Simulation summary

1. Mo2CoRh5 [No. 38]: r2SCAN+SOC MAE per unit volume 0.13 MJ/m³, anisotropy energy E_ani 0.088 meV per magnetic atom
2. gamma-FeO(OH) [Cmc21]: r2SCAN+SOC MAE per unit volume 0.58 MJ/m³, anisotropy energy E_ani 0.13 meV per magnetic atom; vs expt.: FeO(OH) (α (goethite), Pnma): magnetic anisotropy constant = 0.06 MJ/m³
3. CrVF5 [No. 15]: r2SCAN+SOC MAE per unit volume 0.043 MJ/m³, anisotropy energy E_ani 0.012 meV per magnetic atom
4. CrMn2Ni [No. 123]: r2SCAN+SOC MAE per unit volume -0.42 MJ/m³, anisotropy energy E_ani -0.034 meV per magnetic atom
5. FeCo3Ir4 [No. 139]: r2SCAN+SOC MAE per unit volume 1.55 MJ/m³, anisotropy energy E_ani 0.25 meV per magnetic atom
6. HfTi4In5 [No. 123]: r2SCAN+SOC MAE per unit volume 0.15 MJ/m³, anisotropy energy E_ani 0.046 meV per magnetic atom
7. PbMn2SnO6 [R3]: r2SCAN+SOC MAE per unit volume 0.0057 MJ/m³, anisotropy energy E_ani 0.0022 meV per magnetic atom
8. FePdAs [P21/m]: r2SCAN+SOC MAE per unit volume 0.70 MJ/m³, anisotropy energy E_ani 0.19 meV per magnetic atom
9. BaZnMnTe3 [No. 63]: r2SCAN+SOC MAE per unit volume 0.0058 MJ/m³, anisotropy energy E_ani 0.0065 meV per magnetic atom
10. MgFe2B6 [No. 71]: r2SCAN+SOC MAE per unit volume 0.039 MJ/m³, anisotropy energy E_ani 0.0093 meV per magnetic atom
11. HgVSbCl6 [No. 149]: r2SCAN+SOC MAE per unit volume 0.042 MJ/m³, anisotropy energy E_ani 0.078 meV per magnetic atom
12. Ti2CoIr2CuIn2 [No. 115]: r2SCAN+SOC MAE per unit volume -0.23 MJ/m³, anisotropy energy E_ani -0.17 meV per magnetic atom
13. Ni6AlSb [P4/mmm]: r2SCAN+SOC MAE per unit volume -0.035 MJ/m³, anisotropy energy E_ani -0.0041 meV per magnetic atom
14. orthorhombic CoSe2 [No. 58]: r2SCAN+SOC MAE per unit volume 0.28 MJ/m³, anisotropy energy E_ani 0.090 meV per magnetic atom, anisotropy field 3.1 T, magnetic hardness parameter κ 2.64, theoretical maximum energy product 10 kJ/m³
15. CoCrSe4 [No. 12]: r2SCAN+SOC MAE per unit volume 0.078 MJ/m³, anisotropy energy E_ani 0.056 meV per magnetic atom
16. MnNi4Zn5 [No. 123]: r2SCAN+SOC MAE per unit volume -0.30 MJ/m³, anisotropy energy E_ani -0.23 meV per magnetic atom
17. Pd4Pt3Ag [No. 12]: r2SCAN+SOC MAE per unit volume 3.92 MJ/m³, anisotropy energy E_ani 0.43 meV per magnetic atom, anisotropy field 40 T, magnetic hardness parameter κ 9.04, theoretical maximum energy product 12 kJ/m³
18. VNi5Pt6 [Cmmm]: r2SCAN+SOC MAE per unit volume 1.46 MJ/m³, anisotropy energy E_ani 0.24 meV per magnetic atom, anisotropy field 11 T, magnetic hardness parameter κ 4.11, theoretical maximum energy product 22 kJ/m³
19. ScMnB4 [Pbam]: r2SCAN+SOC MAE per unit volume 0.14 MJ/m³, anisotropy energy E_ani 0.045 meV per magnetic atom
20. Y2Co3CuGe4 [P-4m2]: r2SCAN+SOC MAE per unit volume -0.11 MJ/m³, anisotropy energy E_ani -0.11 meV per magnetic atom
21. Co4AsP3 [No. 6]: r2SCAN+SOC MAE per unit volume 0.022 MJ/m³, anisotropy energy E_ani 0.0032 meV per magnetic atom
22. ScZrNi10 [No. 47]: r2SCAN+SOC MAE per unit volume 0.22 MJ/m³, anisotropy energy E_ani 0.021 meV per magnetic atom, anisotropy field 2.1 T, magnetic hardness parameter κ 2.02, theoretical maximum energy product 13 kJ/m³
23. CoPt5 [No. 12]: r2SCAN+SOC MAE per unit volume 4.56 MJ/m³, anisotropy energy E_ani 2.5 meV per magnetic atom, anisotropy field 24 T, magnetic hardness parameter κ 5.04, theoretical maximum energy product 45 kJ/m³
24. TaNbFe [No. 46]: r2SCAN+SOC MAE per unit volume 0.11 MJ/m³
25. Zr5Mn [P4/mmm]: r2SCAN+SOC MAE per unit volume 0.60 MJ/m³, anisotropy energy E_ani 0.49 meV per magnetic atom, anisotropy field 5.1 T, magnetic hardness parameter κ 2.93, theoretical maximum energy product 17 kJ/m³
26. YHfCo2Zn [Imm2]: r2SCAN+SOC MAE per unit volume 0.62 MJ/m³, anisotropy energy E_ani 0.16 meV per magnetic atom
27. CaMnCoC2 [No. 119]: r2SCAN+SOC MAE per unit volume 0.89 MJ/m³, anisotropy energy E_ani 0.33 meV per magnetic atom
28. V2Si2O7 [No. 2]: r2SCAN+SOC MAE per unit volume 0.016 MJ/m³, anisotropy energy E_ani 0.0061 meV per magnetic atom
29. Ti5MnRh4 [No. 123]: r2SCAN+SOC MAE per unit volume -0.022 MJ/m³, anisotropy energy E_ani -0.020 meV per magnetic atom
30. Mn2Co [No. 139]: r2SCAN+SOC MAE per unit volume -1.73 MJ/m³, anisotropy energy E_ani -0.14 meV per magnetic atom
31. MgNi5Sb [No. 123]: r2SCAN+SOC MAE per unit volume 0.29 MJ/m³, anisotropy energy E_ani 0.034 meV per magnetic atom
32. TiMnCoGa [Pmmm]: r2SCAN+SOC MAE per unit volume 0.77 MJ/m³, anisotropy energy E_ani 0.13 meV per magnetic atom